Simulation summary

Compound, Space group, Case, Functional, Result
RuCo5Cu2, P-6m2, +1.12% shear strain between [11-20] and [0001], DFT-PBEsol, mean nearest-neighbour distance 2.449 Å; shortest Co–X distance (X in the first shell) 2.404 Å; longest center-to-vertex distance in the Co coordination polyhedron 2.548 Å
Bi₄Sc₅Se, "Immm, no. 71", -, MS0, computed band gap Eg 0.00 eV
In₂Ag₄Au₃, "C2/m, no. 12", -, vdW-DF3-opt2, density of states within about 0.2 eV of the Fermi energy 0.303 states/eV per atom
wolframite-type magnesium tungstate, -, uniaxial strain ε = -1% along [010], DFT-r2SCAN, effective mass of electrons 2.53 m_0